Computed values

F-covered amorphous Al<sub>2</sub>O<sub>3</sub> (7.2 F atoms/nm²), reaction AlCl* + F* + SiCl4(g) → AlCl2* + SiFCl3(g) at a top Al atom (originally bonded to 2 O and 2 F), 1.11 nm^2 surface supercell / RPBE//r²SCAN+rVV10 (remark: not checked against measurements; a state may be metastable; one patch of a glass that a learned potential made; the surface is metastable, as it has a lower form) / reaction energy of the ligand's uptake -0.22 eV